Calculated properties

Crystal & Space group & Case & Method & Result \\
\hline
gallium arsenide (GaAs) & F-43m & Be-on-Ga substitution at the As-core perfect 60° dislocation, Burgers vector 1/2⟨110⟩, line along ⟨110⟩, glide plane (111), core structure: glide set, with a 5/7 ring and a single period, one defect per 16.0 Å of line & r2SCAN & distance between Be and its closest neighboring atom at the core, charge -1 2.19 Å; Loewdin partial charge of the beryllium atom at the dislocation core, for overall defect charge -1 1.38 e; lowest-energy site to core center distance (q = -1) 3.5 Å; ΔV/V (Voronoi) of its most favorable site in the clean core (q = -1) -5.0 % \\
silicon carbide (SiC) & F-43m & Be_Si substitutional defect at a 90° Shockley partial with Si core, Burgers vector 1/6⟨112⟩, line along ⟨110⟩, glide plane (111), core structure: glide set, with the double-period reconstruction, one defect per 12.3 Å of line & r2SCAN & distance between Be and its closest neighboring atom at the core, charge 0 1.75 Å; Loewdin partial charge of the beryllium atom at the dislocation core, for overall defect charge 0 1.49 e; lowest-energy site to core center distance (q = 0) 0.9 Å; ΔV/V (Voronoi) of its most favorable site in the clean core (q = 0) 10.9 % \\